With r²SCAN, we obtain for CrGa2TeO8 (Cmmm, orthorhombic) (+1.2% (001) biaxial strain) a computed band gap of 0.3 eV.
With r2SCAN-L, we obtain for Sc4InC2Pb (P-6m2, hexagonal) a computed band gap of 0.0 eV.
With AM05, we obtain for Ag4ScCa2Ge3 (P-4m2, tetragonal) (in the unit cell of Ca2ScPd4Ge3) a computed band gap of 0.0 eV.
With LDA, we obtain for MnTe2 (P63mc) a computed band gap of 0.0 eV.
Calculations on WMo2V8Hf (P3m1, trigonal) with WC yield a computed band gap of 0.0 eV.
Calculations on Li8AuCu (I4_1/a, tetragonal) with HSE12s yield a computed band gap of 0.0 eV.
With B1WC, we obtain for SrAsH (R3m, rhombohedral) (+1.5% (0001) biaxial strain, out-of-plane dimension fixed) a computed band gap of 1.5 eV.
With TASK, we obtain for Ca2MgNi4Al3 (P-4m2) a computed band gap of 0.0 eV.
With PBEsol+DMFT, we obtain for MoZnO3 (R3c, rhombohedral) a computed band gap of 0.0 eV.
With GGA-PBEsol, we obtain for Al4Cu2Co (Cmmm, orthorhombic) a computed band gap of 0.0 eV.
With HSE06+D3(BJ), we obtain for ZrTeS2 (Pm, monoclinic) (+1% (001) biaxial strain) a computed band gap of 0.7 eV.
With r2SCAN0, we obtain for GaIn2As3 (P-4m2, tetragonal) a computed band gap of 1.4 eV.
Calculations on Zn2In2GaGe (P1) with HSE yield a computed band gap of 0.0 eV.
Calculations on AlRhZr (P-62m, hexagonal) with HSE yield a computed band gap of 0.0 eV.
With TASK, we obtain for Rb2Au6SnPb (R3m) a computed band gap of 0.2 eV.
With r2SCAN+D3(BJ), we obtain for GeSbTe3 (R-3) a computed band gap of 0.4 eV.